DFT results

ωB97X-D3(BJ) run on gaseous BH2(NiPr2)⁺, doublet, cation of: (diisopropylamino)borane finished: central atom–ligand distance d(B–H) = 1.192 Å, distance between the boron and nitrogen atoms = 1.472 Å, H–B–H valence angle = 124 deg, H–B–N angle = 118 deg